{"formula": "β-phase Si₃N₄(0001) with surface densities of 6.0 nm⁻² for fluorine and 6.0 nm⁻² for NH", "case": "ligand transfer F* + Si(CH3)4 → CH3* + SiF(CH3)3, which hands CH3 to a top Si atom (originally bonded to 3 N and 1 F), 1.50 nm² cell", "xc": "ωB97M-V//r²SCAN+rVV10 with a CCSD(T) cluster correction", "remark": "r2SCAN+rVV10 missed its lab check on barriers; a lower path may exist", "activation energy Ea, referenced to the adsorbed state [eV]": 3.62, "ETS relative to the separated reactants [eV]": 3.21, "activation energy of the reverse reaction, measured from the adsorbed products [eV]": 3.75, "overall activation barrier including product desorption (maximum energy increase from any state to a subsequent one) [eV]": 3.62}
{"formula": "dried a-SiO₂ with strained, exposed Si sites and 1.4 free OH/nm²", "case": "reaction GeH4 → GeH3* + H* (with the H going to the surface's O, opening one of the surface's Si-O bonds), 1.45 nm² cell", "xc": "optB88-vdW//r²SCAN+rVV10", "remark": "r2SCAN+rVV10 missed its lab check on barriers; one patch of a glass that a learned potential made; the slab has a lower form", "activation energy Ea referenced to the adsorbed state [eV]": 1.33, "apparent activation energy relative to the separated reactants [eV]": 0.91}